First-principles data

| Crystal | Space group | Method | Result |
|---|---|---|---|
| tetragonal CuHg₂GaTe₄ | I4̄2m, no. 121 | r2SCAN+rVV10 | second-order elastic constant C11 63.5 GPa; second-order elastic constant C12 41.2 GPa; second-order elastic constant C13 42.1 GPa; second-order elastic constant C33 66.4 GPa; second-order elastic constant C44 25.1 GPa; second-order elastic constant C66 26.3 GPa |
| trigonal LiTiTe₂ | P3̄m1, no. 164 | DFT (r2SCAN) | reflectivity at 450 nm 31 %; reflectivity at 550 nm 34 %; reflectivity at 633 nm 32 %; reflectivity at 650 nm 32 % |
| triclinic C₁₅H₁₂ClNO₅ | P1̄, no. 2 | r2SCAN+rVV10 | 2p orbital population per N atom (occupied states) 1.8; occupied N 2p band center relative to the valence band maximum -7.51 eV; 3p orbital population per Cl atom (occupied states) 5.0; occupied Cl 3p band center relative to the valence band maximum -2.50 eV |
| tetragonal Ba(O₂)₅ | P4/mcc, no. 124 | r2SCAN+rVV10 | electron density-of-states effective mass 2.1 mₑ; effective DOS Nc (T = 300 K) 7.4e+19 cm⁻³; energy of the next same-spin conduction band above the lowest conduction band 0.00 eV; energy separation to the opposite-spin conduction band minimum 0.34 eV; hole effective mass mh* 3.7 mₑ; effective hole mass for density of states calculations 2.1 mₑ |
| monoclinic Sr₂Pb₂Cu₃CmO₈ | P2/m, no. 10 | DFT (r2SCAN) | effective mass of holes in the b direction 0.62 mₑ; effective hole mass parallel to a 0.64 mₑ |
| monoclinic PbGe(PO₄)₂ | C2/c, no. 15 | DFT (r2SCAN) | bulk modulus K 79 GPa |
| tetragonal RbIn₄I₅ | I4/m, no. 87 | r2SCAN+SOC | SOC-induced valence-band spin splitting 0.00 meV; coefficient α of the SOC-induced valence-band spin splitting 0.00 eV Å; magnitude of the conduction-band spin splitting 0.00 meV; conduction band spin splitting parameter αc 0.00 eV Å |
| hexagonal ZnHf₃N₂ | P6₃/mmc, no. 194 | DFT (r2SCAN) | reflectivity at 450 nm 55 %; reflectivity at 550 nm 52 %; reflectivity at 633 nm 57 %; reflectivity at 650 nm 58 % |
| TlSr3NiO6 | C2/c | r2SCAN+U | electron effective mass 4.20 mₑ |
| orthorhombic La₃Ni₂Cu₂Si₄ | Immm, no. 71 | DFT (r2SCAN) | modulus of rigidity (G) 54.6 GPa; Young's modulus E 139 GPa; Poisson ratio 0.28; mass density 6.17 g cm⁻³; bulk modulus −V(∂P/∂V) 103 GPa; universal anisotropy index (5G_V/GR + KV/KR − 6) 0.06 |
| hexagonal ScPdGa | P6₃/mmc, no. 194 | DFT (r2SCAN) | DOS at the Fermi level 0.40 per eV per atom |
| Dion–Jacobson CsBiNb₂O₇ | - | r2SCAN+SOC | SOC-induced valence-band spin splitting 15 meV; magnitude of the conduction-band spin splitting 0.00 meV; conduction band spin splitting parameter αc 0.10 eV Å |